r2SCAN+rVV10 gives a C atom (in a molecule with no bond to the surface; bonded to 2 H, C and P) of intact adsorbed BuPO3H2 on hydroxylated α-Al2O3 (0001) facet with bridge-bonded OH at a surface concentration of 15.3/nm² (coverage 0.73 per nm²) a bond length C-H of 1.09 Å, a bond length C-C of 1.53 Å, a bond length C-P of 1.79 Å and a height above the adsorbate-free surface's top heavy atom of 4.7 Å.
DD-PBE0 on HSE06 geometries gives Sc on Si's site next to interstitial O in 4H-SiC in P63mc (4H polytype, charge 0, spin 1/2, on the quasi-cubic site of Si, about Cs symmetry, nucleus: O with 1 C at 1.36 Å, 1 Si at 1.66 Å and 1 Sc at 2.03 Å, part of the defect, 1.36 Å from the atom with the most spin) an isotropic ¹⁷O hyperfine coupling a of -10.0 MHz, an axial ¹⁷O hyperfine coupling b (A∥ = a + 2b) of -13.0 MHz, a quadrupole coupling eQVzz/h of ¹⁷O of 8.72 MHz and a net spin on the atom (in its Voronoi cell) of 0.078 electrons.
PBEsol gives the band of the twist of CH2 bonded to C and O (the higher in wavenumber of 2 such; one mode per cell) at the reacting site after the step O-HfCl3* + glycol → O-HfCl2(OCH2CH2OH)* + HCl (earlier: HfCl4 binds at O-H and loses Cl as HCl) on α-cristobalite SiO2(101) surface with 4.9 single silanol groups per nm² (1.6 nm² cell) (remark: not checked against measurements; another conformer than in r2SCAN+rVV10; the product may have lower forms) an infrared intensity (per cell, field normal to the surface) of 4.4 km/mol.
r2SCAN gives the (Mg_{Hf}–Sn_{Hf}) defect complex in monoclinic HfO2 in P21/c, monoclinic (in its lowest form at each charge) (remark: not checked against measurements) a relaxation volume (charge 0) of 0.1 Å³, a slope of the formation energy with tensile biaxial strain in the (001) plane (charge 0) of 28 meV/% and a slope of the formation energy with tensile strain under uniaxial stress along [100] (charge 0) of -23 meV/%.
RPBE predicts that Ta at the Σ5 (001) twist grain boundary in fcc Ir (one solute atom per 0.74 nm²) (remark: the same calculation in r2SCAN missed its lab check) has a segregation energy from a substitutional site in bulk Ir (negative if bound) (most stable site) of -0.23 eV.
r2SCAN+rVV10 gives a C atom (bonded to 2 H, O and C; one of 4 alike) of intact adsorbed Hf(OEt)4 on clean (0001) surface of ruthenium (coverage 0.63 per nm²) a bond length C-H of 1.10 Å, a bond length C-O of 1.42 Å, a bond length C-C of 1.51 Å and a height above the adsorbate-free surface's top heavy atom of 3.1 Å.
ωB97M-V//ωB97X-D3(BJ) gives gaseous Ni(allyl)(hfac) (name: (allyl)(hexafluoroacetylacetonato)nickel) (remark: not checked against measurements; the double hybrid and the other functionals disagree) a vertical ionization energy of 8.20 eV.
r2SCAN predicts that an O atom (bonded to 3 Ga; 3.93 Å from the defect) at an O vacancy holding two H (charge +2; as one H on metal and a hydroxyl; the missing O was bonded to 3 Ga; nearest metals Ga at 1.7 Å, Ga at 2.1 Å, Ga at 2.9 Å, Ga at 3.3 Å and Ga at 3.4 Å) in Ga2O3 in the amorphous phase (remark: such values missed their lab check; a learned potential made the glass) has a quadrupole coupling C_Q of ¹⁷O of 5.81 MHz and a field-gradient asymmetry η of 0.29.